Simulation summary

trigonal V$_{2}$MnBaK$_{2}$O$_{8}$ in P$\bar{3}$m1, No. 164 was studied in PBEsol+DMFT, where its largest paramagnetic-state d-shell local moment at long times equals 4.771 Bohr magnetons and its largest unscreened (instantaneous) d-shell local moment equals 4.795 Bohr magnetons.
The (11$\bar{2}$0) face of trigonal InHgCsCl$_{6}$ in P312, No. 149 (6.8-Å-thick slab) was studied in HSE06, where its calculated band gap equals 4.7 eV.
The (11$\bar{2}$0) face of hexagonal PdBaAs in P$\bar{6}$m2, No. 187 (10.8-Å-thick slab) was studied in TM (remark: doubtful: it includes the strain energy of another functional's geometry), where its surface formation energy equals 1.0 J m⁻².
The neutral C vacancy (next to 3 Nb and 3 Ta) in trigonal V$_{3}$NbTa$_{4}$C$_{4}$ in P3m1, No. 156 (48-atom cell, μ$_{i}$ = μ$_{i}$(pure element)) was studied in PBEsol, where its defect formation enthalpy ΔH$_{f}$ equals 3.0 eV.